Calculated properties

| crystal | space group | system | method | remark | result |
|---|---|---|---|---|---|
| gaseous BF3(OH2) | - | name: aquatrifluoroboron | ωB97M-V without VV10//ωB97X-D3(BJ) | not checked against measurements | mean static electronic polarisability 3.72 Å^3 |
| titanium monosilicide | Pnma | interstitial H, most favorable position, H surrounded by 4 Ti and 4 Si atoms | r²SCAN | rough, from a coarse k-mesh | relaxation volume ΔV_rel 0.9 Å^3 |
| *SiCl2 → *SiCl + *Cl on t-MoSi2(112) (tetragonal phase, Si-terminated) | - | - | harmonic transition-state theory on r²SCAN+rVV10//rev-vdW-DF2 | the same calculation in rev-vdW-DF2 missed its lab check on barriers; the surface itself rearranges | log10 of the reverse rate constant in s⁻¹ at 300 °C, per site at unit coverages 6.3 |
| amorphous In-Ga-Zn-O (In:Ga:Zn = 2:1:1) | - | O atom (of a hydroxyl; neighbours In at 2.16 Å (which has 5 O), In at 2.22 Å (6 O); H at 0.980 Å; 0.98 Å from the defect) at interstitial H (charge +1; as a hydroxyl; nearest metals Zn at 2.5 Å, In at 2.6 Å, In at 2.7 Å, In at 2.9 Å and In at 3.2 Å), spectrum broadened by 1 eV, photon energies calibrated using the experimental ZnO peak | r²SCAN with half a core hole | not checked against measurements; a learned potential made the glass | O K-edge absorption cross section at the 1st of 3 peaks 0.83 Mb; X-ray absorption cross-section σ at the 2nd of 3 O K-edge peaks 1.18 Mb; O K-edge absorption cross section at the 3rd of 3 peaks 0.97 Mb |
| a-In2O3 | - | In atom (bonded to 6 O; to 5 O without the defect; 2.61 Å from the defect) at interstitial H (charge +1; as a hydroxyl; nearest metals In at 2.6 Å, In at 2.8 Å, In at 2.9 Å, In at 3.2 Å and In at 3.3 Å) | HSE06 on r²SCAN geometries | such values missed their lab check, which had only other elements; a learned potential made the glass; the sign means little, as η is near 1 | ¹¹⁵In NQCC (C_Q) 235 MHz |
| Ce-doped polar orthorhombic ZrO2 (Pca2₁) with Ce on 12.5% of cation sites | - | zero pressure, one Zr28Ce4O64 SQS | PBEsol | not checked against measurements | polycrystalline bulk modulus in the Hill approximation 205 GPa; GH 94 GPa |
| Rh(111) with adsorbed RhH(PF3)4 | - | - | optB88-vdW//rev-vdW-DF2 | the same calculation in rev-vdW-DF2 missed its lab check on binding energies; an adsorbed state has a lower form, perhaps behind a barrier | adsorption Gibbs free energy ΔG_ads(T, p) at T = 200 °C and p = 10 Pa, harmonic approximation 0.23 eV; adsorption Gibbs free energy ΔG_ads(T, p) at T = 300 °C and p = 10 Pa, harmonic approximation 0.55 eV; adsorption Gibbs free energy ΔG_ads(T, p) at T = 400 °C and p = 10 Pa, harmonic approximation 0.86 eV |
| gaseous V(OH) | - | name: hydroxovanadium | ωB97M-V//ωB97X-D3(BJ) | the triplet is spin-contaminated, so the true gap may differ much | triplet energy relative to the quintet (without ZPE) 0.39 eV |
| gas-phase dissociative ionization e⁻ + ZnCl2(thf) → ZnCl2 + THF⁺ + 2 e⁻ | - | thf: tetrahydrofuran | ωB97M-V//ωB97X-D3(BJ) | not checked against measurements | thermochemical threshold at 0 K 10.01 eV |
| gas-phase ion-pair formation e⁻ + AlMe(tBu) → Al(tBu)⁺ + CH3⁻ + e⁻ | - | - | ωB97M-V//ωB97X-D3(BJ) | not checked against measurements | thermochemical threshold at 0 K 8.67 eV |
| wurtzite gallium nitride | P63mc | interstitial Ir, charge +1, atom: N with 1 Ir at 1.81 Å and 2 Ga at 1.87 to 1.94 Å, 1.8 Å from the defect | r²SCAN ΔSCF | such values missed their lab check | initial-state N 1s binding-energy shift with respect to the pristine crystal 1.01 eV |
| the gas-phase ligand exchange SiH3N(CH3)2 + Zn(C2H5)2 → SiH2(CH2CH3)(N(CH3)2) + ZnH(C2H5) | - | - | ωB97X-D3(BJ) | - | molar activation entropy from infinitely separated reactants along the singlet reaction path at 1 bar and 298 K -206.4 J/(mol K); ZPE contribution to ΔH‡ relative to the separated reactants on the singlet surface 5.1 kJ mol⁻¹ |
| gaseous ZrH(NHMe)3 | - | name: hydridotris(methylamido)zirconium | ωB97M-V//ωB97X-D3(BJ) | the ion is at best metastable | Zr(4d) character of the attached electron's orbital at the anion's equilibrium geometry 72 %; Zr(5s) character of the attached electron's orbital at the anion's equilibrium geometry 10 %; H(1s) character of the attached electron's orbital at the anion's equilibrium geometry 6 %; fraction of the relaxed anion's excess-electron orbital outside the occupied free-atom shells 9 %; excess-electron orbital RMS radius (optimised anion) 2.3 Å |
| 4H-silicon carbide | P63mc | Au substitutional on C, 4H, hex. C site, net charge +1, excl. free-carrier scattering, orientation avg. | r²SCAN + T-matrix and Boltzmann transport | this method missed its lab check on dopants that give free carriers; the defect's scattering is probably a little low | κL at 300 K with 1 × 10¹⁷ defects/cm³ 424 W/m-K; lattice thermal conductivity (LTC) with 1 × 10^18 defects/cm^3 at T = 300 K 388 W/m-K; κL at 300 K with 1 × 10¹⁹ defects/cm³ 248 W/m-K; lattice thermal conductivity at 300 K for a defect concentration of 1 × 10²⁰ cm⁻³ 78.7 W/m-K |
| CF2 adsorbate on a clean NiSi(010) substrate, space group Pnma (No. 62, standard setting), b shortest | - | intact molecule, surface coverage 0.89 nm^-2 | vdW-DF2 | not checked against measurements; the thin slab distorts; the surface is metastable, as it has a lower form; at best metastable, as a reacted form is lower in r2SCAN+rVV10; a bond of the surface opens | adsorption energy E_ads (negative = exothermic) -2.20 eV |
| SiGe (F-43m) with Ga on 1.56% of the Si sites (3.7×10²⁰ cm⁻³) | - | ordered alloy, periodic array of neutral dopants, at the undoped r2SCAN lattice, no spin-orbit coupling | LAK on r²SCAN geometries | the same calculation in HSE06 missed its lab check | theoretical change in Eg on adding as many holes to the undoped host in jellium 0.007 eV; optical effective mass for the same hole doping modelled by a uniform neutralising background instead of dopants 0.314 m_e; unscreened plasma energy of the undoped host at the same hole concentration with a jellium background 1.27 eV |
| OH-terminated α-cristobalite SiO2(101) (4.9 single Si-OH per nm²) after uptake of 0.6 HF per nm² | - | lateral cell area of 1.63 nm² | r²SCAN+rVV10 | from a provisional projection | bond-averaged F-Si ICOHP for added F atoms with Si coordination number 1 -8.80 eV; ⟨ICOBI⟩(F–Si), added F, CN_Si = 1 0.64 |
| rutile-type TiO2 with 1 Sn substituted for Ti per 8 formula units | - | (110) thin film commensurately strained to RuO2, film space group C2/m | LDA | not checked against measurements | energy cost of straining the stress-free cell 73.7 meV per formula unit; mean in-plane stress σ∥ (tension positive) 1.4 GPa; in-plane strain imposed via the basal lattice parameter (positive = tensile) -3.22 %; in-plane strain imposed via lattice parameter c (positive = tensile) 4.21 % |
| ruthenium aluminide | Pm-3m | vacancy-mediated migration of Zn, occupying the Al lattice site, associated with a missing Al atom | optB86b-vdW on r²SCAN geometries | not checked against measurements; a structure wasn't relaxed in its final electronic state; the vacancy wasn't relaxed in its final electronic state | Eb(solute–vacancy), with Eb > 0 for attraction 0.22 eV |
| wurtzite ZnO | P63mc | As on O's site, charge 0, spin 1/2, about Cs symmetry, nucleus: As with 4 Zn at 2.33 to 2.35 Å, part of the defect and with the most spin | DD-PBE0 on HSE06 geometries | the isotropic part lacks core polarization | Fermi contact hyperfine constant of ⁷⁵As -80.9 MHz; ⁷⁵As anisotropic hyperfine constant b (A∥ = a + 2b) 207 MHz |
| HZO | P-1 | Br substitutional on O, ordered alloy, Wyckoff position 2i with 1 Hf, 2 Zr and 1 O neighbors at an average distance of 2.20 Å | r²SCAN with HSE06 band edges + a polaron self-interaction correction | this method missed its lab check on levels | zero-phonon transition energy for hole capture by the q = 0 defect 4.60 eV; relaxation energy for hole capture in charge state 0 0.76 eV; mean phonon energy ħω for hole capture at q = 0 65 meV; lower bound on the electron–phonon coupling strength (Huang–Rhys S) for hole capture at defect charge 0 11.7; classical barrier for nonradiative hole capture in charge state 0 4.89 eV; emission FWHM at 300 K for hole capture in charge state 0 0.56 eV |
| a-Ta2O5 (4.7 OH/nm²) | - | reaction O-H* + MoOCl4 → O-MoCl4(OH)*, surface cell area 1.27 nm², p = 10 Pa | transition-state theory on HSE06-D3(BJ)//r²SCAN+rVV10 | r2SCAN+rVV10 missed its lab check on sticking probabilities; includes a surface proton's move; one patch of a glass that a learned potential made; the slab has a lower form; with estimated vibrations | log k (base 10, k in s⁻¹) for the surface reaction from the adsorbed state at 250 °C 5.8 |
| Ag_2 on TiN(111):NH, with NH in all sites of the next N layer | - | lowest-energy geometry found, no chemical reaction with the support | RPBE | the same calculation in r2SCAN+rVV10 missed its lab check; an idealized termination | average adatom–adatom binding energy per atom of the cluster, isolated-adatom reference (positive = attractive) 0.50 eV; detachment energy of one atom to an isolated adatom 1.00 eV; excess energy per atom relative to the bulk metal 1.18 eV; cluster binding energy per atom with respect to atoms in vacuum (> 0 if bound) 0.83 eV |
| reactant complex of the gas-phase oxidative addition NbCp(CO)3 + Si2H6 → Nb(SiH3)2Cp(CO)3 | - | spin-zero state | PW6B95-D3(BJ)//ωB97X-D3(BJ) | not checked against measurements | ΔH(298 K) relative to separated reactants -93.8 kJ mol⁻¹ |